Computed values

When a palladium-for-magnesium substitution in rock-salt magnesium oxide (charge -1, spin 1/2, about D4h symmetry) is calculated with r2SCAN on HSE06 geometries, the total magnesium spin population is 0.00 electrons, the total oxygen spin population is 0.25 electrons and the total palladium spin population is 0.75 electrons.